Simulation summary

rev-vdW-DF2//r2SCAN+rVV10 run on Si0.5Ge0.5(100)-(2×1), with one Cl on each dimer atom, etch step (*Ge)SiCl3 + *Ge-Cl → *Ge-*Ge + SiCl4(g), where the two that stay were already bonded before the step (SiCl4 leaving, with a neighbour's Cl; once the site has reacted with 2 HCl), at the Si that starts bonded to Cl at 2.03, Cl at 2.03, Cl at 2.04 and Ge at 2.43 Å, whose 2.43 Å bond breaks, 1.22 nm² cell (remark: r2SCAN+rVV10 missed its lab check on barriers; includes the strain of a crowded layer; one random arrangement of the alloy) finished: activation barrier = 0.94 eV
r2SCAN+rVV10 run on otherwise H-covered Ge(110), reaction GeH3* → GeH* + H2(g) (elimination from an adsorbed fragment; the group's H leaves with one of its own H atoms) at two bonded surface atoms (Ge-GeH3 and Ge-H), 1.36 nm² cell (remark: not checked against measurements; a higher saddle may lie on the way; a lower path may exist; the saddle covers only part of the step; the surface rearranged as it relaxed) finished: activation barrier = 1.73 eV, reverse barrier (from the adsorbed products) = 0.28 eV
r2SCAN+rVV10 run on mono-H-terminated Si(100)-(2×1) (one H bonded to each dimer atom), etch step (*Si)2SiF2 + H2O(g) → (*Si)SiF2(OH) + *SiH (H2O breaking the Si-Si back bond; once the site has reacted with 1 HF), lateral cell area of 1.18 nm² (remark: this method missed its lab check on barriers) finished: activation barrier (from the adsorbed state) = 1.24 eV, transition-state energy (relative to the separated reactants) = 0.98 eV, reverse barrier = 1.85 eV, overall barrier (largest rise from any state to a later one) = 1.24 eV
HSE06-D3(BJ)//r2SCAN+rVV10 run on a-Ta2O5 with an OH site density of 4.7 sites/nm², reaction BuPO3H2 → O2P(OH)Bu* + H* (by O-H scission; BuPO3H2 = butylphosphonic acid), lateral cell area: 1.27 nm² (remark: r2SCAN+rVV10 missed its lab check on barriers; one patch of a glass that a learned potential made; the slab has a lower form) finished: activation barrier (from the adsorbed state) = 0.27 eV, transition-state energy (relative to the separated reactants) = -2.01 eV
HSE06-D3(BJ)//r2SCAN+rVV10 run on α-MoO3 (010), clean surface, ligand transfer O* + TiF4 → O-TiF3* + F*, which hands F to a top Mo atom (originally bonded to 6 O), lateral cell area of 1.29 nm² (remark: not checked against measurements; a lower path may exist; the slab may be too thin) finished: activation barrier (from the adsorbed state) = 1.03 eV, transition-state energy (relative to the separated reactants) = 0.62 eV, reverse barrier = 0.04 eV, overall barrier (largest rise from any state to a later one) = 1.03 eV
r2SCAN+rVV10 run on bare WC(0001), ending in W, reaction aniline → NHPh* + H* (by N-H scission), lateral cell area: 0.88 nm² (remark: this method missed its lab check on barriers) finished: activation barrier (from the adsorbed state) = 0.98 eV, transition-state energy (relative to the separated reactants) = -2.33 eV
optB88-vdW//r2SCAN+rVV10 run on a-Al2O3 with an OH site density of 7.2 sites/nm², reaction O-H* + SiMe3(OMe) → O-SiMe3* + MeOH (SiMe3(OMe) = methoxytrimethylsilane), lateral cell area: 1.11 nm² (remark: r2SCAN+rVV10 missed its lab check on barriers; crowded by its periodic images; one patch of a glass that a learned potential made; the slab has a lower form) finished: activation barrier (from the adsorbed state) = 1.34 eV, transition-state energy (relative to the separated reactants) = 0.08 eV
ωB97M-V//r2SCAN+rVV10 run on β-Si3N4(0001) surface terminated with 6.0 OH nm⁻² and 6.0 NH nm⁻², reaction O-H* + Ru(EtCp)(dmpd) → O-Ru(EtCp)* + Hdmpd (Ru(EtCp)(dmpd) = (2,4-dimethylpentadienyl)(ethylcyclopentadienyl)ruthenium), lateral cell area: 1.50 nm² (remark: r2SCAN+rVV10 missed its lab check on barriers; the slab has a lower form) finished: activation barrier (from the adsorbed state) = 1.27 eV, transition-state energy (relative to the separated reactants) = 0.16 eV
r2SCAN+rVV10 run on bare amorphous InGaZnO4, reaction AlMe2* → AlMe* + Me* (further dissociation; following AlMe3 → AlMe2* + Me*; the grafted Al is bonded to two O of the surface), 1.16 nm² slab cell (remark: not checked against measurements; one patch of a glass that a learned potential made) finished: activation barrier = 0.33 eV, reverse barrier = 0.83 eV
HSE06-D3(BJ)//r2SCAN+rVV10 with a CCSD(T) cluster correction run on H-covered 4H-SiC(000-1), reaction SiH3(g) + H* → SiH4(g) (abstraction by a radical) at a surface C atom, 0.98 nm² cell (remark: r2SCAN+rVV10 missed its lab check on barriers) finished: activation barrier (from the adsorbed state) = 0.67 eV, transition-state energy (relative to the separated reactants) = 0.45 eV, reverse barrier (from the adsorbed products) = 0.20 eV, overall barrier (largest rise from any state to a later one, desorption included) = 0.67 eV
r2SCAN+rVV10 run on methylated amorphous SiO2 (a model of SiOCH), with 2.8 Si-CH3 and 1.4 OH per nm², reaction O-H* + HfCp2Me2 → O-Hf(C5H5)Me2* + CpH (HfCp2Me2 = bis(cyclopentadienyl)dimethylhafnium), 1.45 nm² cell (remark: this method missed its lab check on barriers; one patch of a glass that a learned potential made; the slab may have a lower form) finished: activation barrier (from the adsorbed state) = 1.16 eV, transition-state energy (relative to the separated reactants) = 0.41 eV
PBE0-D3(BJ) on r2SCAN+rVV10 geometries run on amorphous BN with sp² bonding, reaction B-N + NH3 → B-NH2 + H-N of one molecule with one B-N bond, one typical bond, r = 1.46 Å, θ(B–N–B) = 106°/128° to it, nearest neighbors of attacked B: 3 N, of leaving N: 3 B (remark: barely checked against measurements; the glass is a bond-switching model; other bonds change too; probably about 0.2 eV too low, to judge by coupled cluster on molecules; the highest of 2 saddles; the molecule is no longer intact at the start) finished: activation barrier (from the molecule's lowest state beside the bond) = 1.87 eV